First-principles data

Within DFT (PBEsol), Ag3 Br2 Cl1 (P-6m2) (remark: doubtful) is found to have a hole mass (harmonic mean over directions) of 0.920 m_e.
AlB5P6 (Cm) was studied in DFT (PBE), where its hole mass (harmonic mean over directions) equals 0.305 m_e.